{"compound": "trigonal CsKNa2Te2", "space_group": "P-3m1", "method": "sX-LDA", "computed minimum direct energy gap [eV]": 2.159}
{"compound": "rhombohedral ZnAl4As4Se (11-20) surface", "space_group": "R3m", "system": "4.0 Å film", "method": "vdW-DF3-opt2", "computed minimum direct energy gap [eV]": 2.068}
{"compound": "orthorhombic Cd3STe2", "space_group": "Imm2", "method": "HISS+SOC", "computed minimum direct energy gap [eV]": 1.523}
{"compound": "NaAlI4", "space_group": "I-4", "system": "(100) surface, 10.7 Å film", "method": "DFT-HSE06", "computed minimum direct energy gap [eV]": 4.920}